Simulation summary

Q: What does r2SCAN+rVV10 with HSE06 band edges give for Sb_In in InAlSb₂ (I-42d, no. 122) (remark: further charges may be stable)?
A: The emission width at 300 K (electron capture at charge +1) is 0.18 eV.

Task: estimate the r2SCAN with HSE06 band edges result for Al vacancy in InAlN2 (Pna21) (remark: further charges may be stable).
Answer: emission width at 300 K (hole capture at charge +1) 0.51 eV

Task: estimate the r2SCAN with HSE06 band edges result for O_F in BaAl(BO₃)F₂ (P-62c, no. 190).
Answer: emission width at 300 K (electron capture at charge 0) 0.82 eV

Task: estimate the r2SCAN with HSE06 band edges result for K_Ba in BaPd(SO₄)₂ (C2/m, no. 12) (remark: further charges may be stable).
Answer: emission width at 300 K (electron capture at charge 0) 0.61 eV

Task: estimate the r2SCAN+rVV10 with HSE06 band edges result for N_Te in ZnAl₂Te₄ (I-4, no. 82) (remark: further charges may be stable).
Answer: emission width at 300 K (electron capture at charge 0) 0.32 eV

Q: What does r2SCAN with HSE06 band edges give for Vac_O in Ba₃ZnPtO₆ (R-3c, no. 167) (remark: further charges may be stable)?
A: The emission width at 300 K (electron capture at charge +1) is 0.55 eV.

Q: What does HSE06 give for Ga on Si's site in alpha-quartz SiO2 (P3221) (remark: further charges may be stable)?
A: The emission width at 300 K (electron capture at charge 0) is 0.88 eV.

Q: What does r2SCAN with HSE06 band edges give for Nb on Hf's site in HfV2O7 (Pa-3) (remark: further charges may be stable)?
A: The emission width at 300 K (hole capture at charge 0) is 0.67 eV.

Q: What does r2SCAN with HSE06 band edges give for Sb_Sn in Er₃CuSnS₇ (P6₃, no. 173)?
A: The emission width at 300 K (electron capture at charge +1) is 0.43 eV.

Task: estimate the r2SCAN with HSE06 band edges result for Al_Hf in HfOS (P2₁3, no. 198) (remark: further charges may be stable).
Answer: emission width at 300 K (electron capture at charge 0) 0.52 eV

Q: What does r2SCAN with HSE06 band edges give for Cr_Sc in ScVO₂(SeO₃)₂ (P2₁/c, no. 14)?
A: The emission width at 300 K (electron capture at charge +1) is 0.62 eV.

Task: estimate the r2SCAN with HSE06 band edges result for Ge_Bi in Bi₄Ge₃O₁₂ (I-43d, no. 220).
Answer: emission width at 300 K (electron capture at charge 0) 0.69 eV

Q: What does r2SCAN with HSE06 band edges give for N_O in BaMo₃O₁₀ (P2₁/c, no. 14) (Wyckoff position 4e at (0.37, 0.12, 0.11))?
A: The emission width at 300 K (electron capture at charge 0) is 0.68 eV.

Task: estimate the r2SCAN+rVV10 with HSE06 band edges result for F_S in Sr₂SnS₄ (Ama2, no. 40) (Wyckoff 4b, (x, y, z) = (0.25, 0.07, 0.81)).
Answer: emission width at 300 K (hole capture at charge -1) 0.51 eV

Task: estimate the DD-RSH-CAM result for Vac_O in baddeleyite-type TaON (remark: further charges may be stable).
Answer: emission width at 300 K (hole capture at charge +1) 0.49 eV

Task: estimate the r2SCAN+rVV10 with HSE06 band edges result for O_Br in WOBr₄ (I4, no. 79).
Answer: emission width at 300 K (hole capture at charge -1) 0.32 eV